Computed values

According to DFT-LDA, monoclinic Y-Sc-Cd-In compound Y2Sc2CdIn11 (Cm, monoclinic) (two solute atoms far from each other) has a density of states within about 0.4 eV of the Fermi level of 0.444 states/eV per atom.

At the PET-MAD-S 1.6 (machine-learned potential) level, ZrTa2NbN4 (P4mm) shows a lowest optical phonon at the zone centre (negative if imaginary) of 50.20 cm⁻¹.

According to r2SCAN meta-GGA, C-site P in AlC2Ti3 MAX phase (site fraction 1/16) has a density of states within about 0.4 eV of the Fermi level of 0.311 states/eV per atom.

At the r2SCAN meta-GGA level, tetragonal zirconium nickel silicide (ZrNi5Si) (P4/mmm, tetragonal) shows a lattice constant a of 3.714 Å and a lattice constant c of 6.367 Å.